Simulation summary

scandium monogermanide (Pnma) by GGA-PBEsol → enthalpy of formation -0.9 eV per atom
GaAlMo4W2 (Pmmm) by r²SCAN → enthalpy of formation -0.2 eV per atom
NbTiCAs (P-6m2) by GGA-PBEsol → enthalpy of formation -0.9 eV per atom
Hg3CdCa4Ge4 (I-42m) by PET-OMat-S (machine-learned potential) → enthalpy of formation -0.4 eV per atom
In2Ru8Sc5Hf (P2/m) by PET-OMat-S (machine-learned potential) → enthalpy of formation -0.4 eV per atom
InPd6Sb (P-6m2) by LDA (remark: doubtful: it includes the strain energy of another functional's geometry) → enthalpy of formation -0.4 eV per atom
InGa3Al4Sb7As (P1) by r²SCAN → enthalpy of formation -0.3 eV per atom
FeRu2Ir8 (Cm) by MACE-MPA-0 (machine-learned potential) (remark: not the ground state) → enthalpy of formation 0.0 eV per atom
PtBa2As2 (C2/m) by PET-OMat-S (machine-learned potential) → enthalpy of formation -1.0 eV per atom
GaAlLi2SeTe3 (P1) by HSE → enthalpy of formation -0.9 eV per atom
Pb2VTi5O (Cm) by GGA-PBEsol → enthalpy of formation -0.7 eV per atom
Ca3Ag2 (P4/mbm) by r²SCAN → enthalpy of formation -0.3 eV per atom
InLiK2As2 (Cmce) by LAK (remark: doubtful: it includes the strain energy of another functional's geometry) → enthalpy of formation -0.7 eV per atom
rock-salt strontium polonide by HSE → enthalpy of formation -1.7 eV per atom
ordered Cd0.5Hg0.5O (R-3m) by GGA-PBEsol → enthalpy of formation -0.7 eV per atom
MoHfCN (P31m) by HSE → enthalpy of formation -0.5 eV per atom